We ran HISS on V_Si near the interface of HfO2/SiO2 on Si(110) (2.7 Å into the Si from interface 4, the lower (110) face of Si against SiO2, at a site bonded to 4 Si) (remark: one site in one model; a nearby site is lower; a lower state of another sort isn't counted; not converged with the cell's size; the same calculation in HSE06 missed its lab check) and found that its ε(+2/+1) − E_VBM, Si is 0.06 eV and its ε(+1/0) − E_VBM, Si is 0.63 eV. When Si-site B complexed with H in the vicinity of the Si(001)–HfO2 interface (3.1 Å inside the Si from interface 1, where its top (001) surface meets HfO2) is calculated with HSE (remark: one site in one model; one charge is only metastable; the passivant doesn't stay bonded at the defect; its depth differs with its charge; this method missed its lab check), the ε(0/-1) − E_VBM, Si is 1.64 eV and the ε(0/-2) − E_VBM, Si is 1.57 eV. We ran HISS on a near-interfacial V_Si center in a Si3N4-on-Si(111) stack (7.0 Å deep on the Si side of interface 1, 4 Si bonds at the site) (remark: one site in one model; one charge is only metastable; a nearby site is lower; a lower state of another sort isn't counted; not converged with the cell's size; the same calculation in HSE06 missed its lab check) and found that its ε(-1/-2) − E_VBM, Si is 1.54 eV. When interstitial O near the interfaces of Hf0.5Zr0.5O2 on an interfacial SiO2 layer on Si(001) (1.5 Å into the amorphous SiO2 from interface 3, the second interface of SiO2 with Hf0.5Zr0.5O2, bonded to 1 O + 1 Si at charge 0, bonded to 2 Si at charge -2) is calculated with TASK (remark: one site in one model; one charge is only metastable; not converged with the cell's size; the same calculation in HSE06 missed its lab check), the ε(0/-1) − E_VBM, Si is -1.08 eV, the ε(0/-2) − E_VBM, Si is -1.19 eV and the ε(-1/-2) − E_VBM, Si is -1.30 eV. We ran TASK on a near-interfacial V_Si center in an Al2O3-on-Si(001) stack (3.0 Å into the Si from interface 2, the lower (001) face of Si against Al2O3, at a site bonded to 4 Si) (remark: one site in one model; one charge is only metastable; a nearby site is lower; a lower state of another sort isn't counted; a broken-symmetry spin state; the same calculation in HSE06 missed its lab check) and found that its ε(+1/0) − E_VBM, Si is -0.23 eV. When an Cl-decorated O vacancy near the SiO2/Si(001) interface in model 2 (in the silicon, 0.8 Å away from interface 1) is calculated with r²SCAN (remark: one site in one model; the passivant doesn't stay bonded at the defect; the same calculation in HSE06 missed its lab check), the ε(+1/-1) − E_VBM, Si is 0.42 eV. When an O vacancy near the interface of Si4O5N2 on Si(001) (4.7 Å into the amorphous Si4O5N2 from interface 1) is calculated with HISS (remark: one site in one model; the defect moves or rebonds away from this site; its rebonding leaves an atom further out short of a bond; the same calculation in HSE06 missed its lab check), the ε(+1/0) − E_VBM, Si is 0.73 eV. We ran HISS on nitrogen vacancy (V_N) in the vicinity of the Si2N2O/Si(001) interface (0.2 Å deep on the Si side of interface 1, 3 Si bonds at the site) (remark: one site in one model; the same calculation in HSE06 missed its lab check) and found that its ε(0/-1) − E_VBM, Si is 1.08 eV. We ran TASK on an O vacancy near the interface of Al2O3 on SiO2 on Si(001) (0.9 Å from the lower Si(001) interface (interface 4) into the amorphous SiO2, bonded to 2 Si atoms) (remark: one site in one model; one charge is only metastable; includes a wider rearrangement of the stack; not converged with the cell's size; the same calculation in HSE06 missed its lab check) and found that its ε(+1/0) − E_VBM, Si is -2.65 eV. We ran TASK on interstitial O near the interfaces of ZrO2 on an interfacial SiO2 layer on Si(001) (defect 0.9 Å deep in amorphous SiO2 from its interface (no. 1) with the top surface of (001)-oriented Si, bonding to 2 Si at net charge +1 and 2 Si at -2) (remark: one site in one model; one charge is only metastable; its rebonding leaves an atom further out short of a bond; the defect moves or rebonds away from this site; not converged with the cell's size; the same calculation in HSE06 missed its lab check) and found that its ε(+1/0) − E_VBM, Si is -0.15 eV.